First-principles data

Calculations on the reaction O-H* + SiMe3(OMe) → O-SiMe3* + MeOH (SiMe3(OMe) = methoxytrimethylsilane) on amorphous Al2O3 with 7.2 OH per nm² (1.11 nm² cell, gas at 10 Pa) with transition-state theory on optB88-vdW//r2SCAN+rVV10 (remark: r2SCAN+rVV10 missed its lab check on sticking probabilities; crowded by its periodic images; one patch of a glass that a learned potential made; the slab has a lower form) yield an Arrhenius Ea of the reaction from the adsorbed state at 250 °C of 1.31 eV, a log10[k(250 °C)/s⁻¹] for the adsorbed precursor state reacting of 0.0, a log10 of the rate constant of the reverse reaction in s⁻¹ at 250 °C of 6.5 and a log10 γ (γ = reaction probability per collision) at 250 °C of -8.0.
With ωB97X-D3(BJ), we obtain for gaseous HOF⁻ (doublet, in loosely held pieces, anion of: hypofluorous acid) a ZPE of 0.259 eV.
With r2SCAN + Boltzmann transport, we obtain for pristine Al-terminated (100) surface of CsCl-type NiAl (minimal surface repeat unit) (remark: this method missed its lab check on pure metals) a diffuse scattering fraction 1 - p (0 for specular scattering) of 0.025, a thickness-normalised excess resistivity Δρ·d for one surface of a thick film of 0.29 μΩ cm nm, a diffuse scattering fraction 1 - p before relaxation (0 for specular scattering) of 0.021 and a resistivity size-effect coefficient per surface, Δρ × t, thick-film limit, diffuse limit (p = 0) of 11.37 μΩ cm nm.
With r2SCAN + defect scattering theory, we obtain for antisite Al on the Y sublattice in cubic Al2Y (Fd-3m) (remark: not checked against measurements) a specific residual resistivity (dilute limit) of 29.7 μΩ cm per at.%.
Calculations on a single F-for-O substitution in an amorphous oxide with cation composition In:Ga:Zn = 2:1:3 (O site, pre-defect bonds 1.98/2.02 Å to Zn and 2.07/2.23 Å to In, EF = EC, vs. ½F2 and ½O2) with HSE06 (relaxed in HSE06) (remark: a learned potential made the glass; not checked against measurements; one site in one model) yield an E_form, charge state +1 of -0.73 eV.
Calculations on the elementary step Mo(HBr)(NH2)* → Mo(NH2)* + HBr* on the Mo/N termination of β-Mo2N(001) with RPBE//rev-vdW-DF2 yield a barrier height from the adsorbed reactant to the transition state of 0.49 eV.
Calculations on diffusion of the interstitial N along the Σ3 (111)[1-10] symmetric tilt grain boundary in CsCl-type RuAl with r²SCAN (remark: not checked against measurements) yield an E_seg relative to the same defect in bulk RuAl (negative = bound) of 0.25 eV.
Calculations on the gas-phase DI channel e⁻ + SiFBr2I → 2e⁻ + SiFBrI⁺ + Br with r2SCAN-D4//ωB97X-D3(BJ) (remark: not checked against measurements) yield a thermodynamic threshold (T = 0 K) of 11.61 eV.
With rev-vdW-DF2, we obtain for CH2CH adsorbed on IrAl(110) exposing both Al and Ir atoms (remark: this method missed its lab check) an E_form using CH4 gas and H2 gas as references of 1.68 eV.
With LAK on r2SCAN geometries, we obtain for an O atom (bonded to 2 Ga and 1 Zn; to 1 In, 2 Ga and 1 Zn without the defect; 2.36 Å from the defect) at an O vacancy holding two H (charge 0; as two H on metals; the missing O was bonded to 2 In, 1 Ga and 1 Zn; nearest metals In at 1.6 Å, Ga at 1.8 Å, Zn at 2.7 Å, In at 3.3 Å and Ga at 3.8 Å) in a-In–Ga–Zn–O with cation ratio In:Ga:Zn = 1:3:2 (remark: such values missed their lab check; a learned potential made the glass; the structure isn't a minimum in HSE06; includes a lasting rearrangement of the glass) a ¹⁷O quadrupole coupling constant (C_Q) of 4.29 MHz.
Calculations on TiI2* → TiI* + I* on the Al-terminated Al3Ti(110) surface with harmonic transition-state theory on optB88-vdW//rev-vdW-DF2 (remark: the same calculation in rev-vdW-DF2 missed its lab check on barriers; the program warned about an electronic state) yield a log10(kf/s⁻¹) at 200 °C of 5.3, a log10(kf/s⁻¹) at 300 °C of 6.5, a log10(kf/s⁻¹) at 400 °C of 7.3 and a log10 of the site-normalized backward rate constant in s⁻¹ at unit coverages, 300 °C of 11.4.
With r²SCAN, we obtain for a Zn atom (bonded to 4 O; 3.65 Å from the defect) at an O vacancy (charge 0; the missing O was bonded to 1 In and 3 Zn; nearest metals Zn at 1.7 Å, Zn at 1.9 Å, In at 2.2 Å, Zn at 2.4 Å and Zn at 3.1 Å) in amorphous In-Zn oxide (In:Zn = 1:3) (remark: not checked against measurements; a learned potential made the glass; it may ionize in a larger cell; with the core hole its sign may differ) an initial-state Zn 1s core-level binding energy shift relative to the Zn average in the defect-free film of 0.16 eV and a change in the atom's initial-state Zn 1s binding energy on introducing the defect of 0.07 eV.
With PBE0-D3(BJ)//ωB97X-D3(BJ), we obtain for the ionizing collision of an electron with a free GaCl molecule yielding Ga + Cl⁺ + 2e (remark: not checked against measurements) a thermodynamic threshold (T = 0 K) of 17.70 eV.
Calculations on a Pd-for-Zr substitution in m-zirconium dioxide (charge -2, atom: O with 3 Zr at 2.04 to 2.17 Å, 3.1 Å from the defect) with r2SCAN ΔSCF (remark: such values missed their lab check) yield an O 1s binding energy shift with respect to the corresponding site in the pristine bulk of -1.07 eV, an O 1s binding energy minus its site-averaged value in the defect-free lattice of -0.84 eV, an O 1s BE shift due to initial-state effects, relative to the same lattice site in the pristine bulk of -1.00 eV and a screening contribution to the O 1s binding-energy shift with respect to the corresponding site in the pristine crystal of -0.07 eV.
With transition-state theory on ωB97M-V//r2SCAN+rVV10, we obtain for tetrakis(tert-butoxo)hafnium adsorbed on a full inhibitor layer of acetic acid (bound by AcOH + NH2* → C2H3O2* + NH3; 4.3 per nm²) on a-Si3N4 slab terminated by NH2 (4.3 nm⁻²) and NH (4.3 nm⁻²) (1.16 nm² surface unit cell) (remark: not checked against measurements; crowded by its periodic images; one patch of a glass that a learned potential made; the slab has a lower form; with estimated vibrations) an Arrhenius activation energy of molecular desorption at 250 °C of 1.02 eV, a decadic logarithm of the molecular desorption rate constant in s⁻¹ at 150 °C of 8.7, a decadic logarithm of the molecular desorption rate constant in s⁻¹ at 250 °C of 11.0 and a decadic logarithm of the molecular desorption rate constant in s⁻¹ at 350 °C of 12.6.
With PBE0-D3(BJ)//ωB97X-D3(BJ), we obtain for the reactant complex of the gas-phase reaction Si(OCH3)3(CH2CH2CH3) + Si(O)(OSiH3)3 → Si(OCH3)3(CHCH2CH3) + Si(OH)(OSiH3)3 (doublet; second reactant: a molecular model of a non-bridging oxygen, which is an Si-O radical; surface modeled: silica) (remark: not checked against measurements) a ΔH(298 K) relative to separated reactants of -43.3 kJ/mol.
With ωB97M-V without VV10//ωB97X-D3(BJ), we obtain for gaseous SiCpCl3 (name: trichloro(cyclopentadienyl)silane) (remark: not checked against measurements) an average static electronic dipole polarizability of 17.6 Å³.
Calculations on the step in which adsorbed CH3C(O)CHC(CH2)O and adsorbed O react to give adsorbed CH2C(O)CHC(CH2)O and adsorbed OH on Rh(211) with rev-vdW-DF2 (remark: this method missed its lab check; the barrier may be too low, as DFT didn't follow the whole path) yield an activation barrier with respect to the separately adsorbed reactants of 0.93 eV.
Calculations on SiIN(C(CH3)(NCH3))(CH3) adsorbed on Si-terminated MnP-type RhSi(011) (axes b < a < c) with rev-vdW-DF2 (remark: this method missed its lab check) yield a formation energy with respect to gaseous CH4, NH3, SiH4, HI and H2 of 0.52 eV.
With CCSD(T)//ωB97X-D3(BJ), we obtain for gaseous Sn(NH2)2 (name: diamidotin) (remark: not checked against measurements) a vertical ionization potential of 8.92 eV, an adiabatic ionization energy (AIE) of 8.53 eV, an adiabatic EA of 0.11 eV and a vertical detachment energy (VDE) of the anion of 0.57 eV.
With B2GP-PLYP-D3(BJ)//ωB97X-D3(BJ), we obtain for the reaction InH2F(g) → InH2(g) + F(g) (remark: not checked against measurements) an energy required to break the bond at T = 0 K of 5.07 eV.
With r2SCAN + Boltzmann transport with a constant mean free path, we obtain for hexagonal ScAgSn (P-62m) (r2SCAN-relaxed structure) (remark: not checked against measurements) a Δρ⊥/ρ0 (orbital, averaged over three axes, Bλ = 100 T·nm) of 1.5 %, a Δρ⊥/ρ0 (orbital, averaged over three axes, Bλ = 1000 T·nm) of 70 %, a longitudinal orbital magnetoresistance Δρ/ρ at Bℓ = 100 T nm, averaged over three axes of 0.45 % and a longitudinal orbital magnetoresistance Δρ/ρ at Bℓ = 1000 T nm, averaged over three axes of 11 %.
Calculations on an O atom (bonded to 2 Ga and 1 Zn; 3.91 Å from the defect) at interstitial H (charge -1; as H on metal; nearest metals In at 1.9 Å, In at 2.0 Å, Zn at 3.3 Å, Zn at 3.3 Å and Ga at 3.3 Å) in amorphous-phase InGaZnO4 with r²SCAN (remark: such values missed their lab check; a learned potential made the glass; usually not the lowest form at this charge) yield a ¹⁷O quadrupole coupling constant (C_Q) of 5.65 MHz and an EFG tensor asymmetry of 0.53.
With r2SCAN+rVV10, we obtain for P42/nmc-phase Hf0.5Zr0.5O2 whose cation sites are 9.38% Ni and whose O sites are 4.69% vacant, the vacancies compensating the dopant (σ = 0, single SQS configuration, Zr15Hf14Ni3O61) (remark: the tetragonal cell is distorted, and is tetragonal only on average) an average Bader charge per Ni atom of 1.32 e, an average Bader charge per Hf atom of 2.72 e, an average Bader charge per Zr atom of 2.68 e and an average Bader charge per O atom of -1.35 e.